At the DFT-HSE06 level, RbCdCl3 (P63/mmc) shows a lowest zone-center optical phonon frequency (negative if imaginary) of -26.59 cm⁻¹.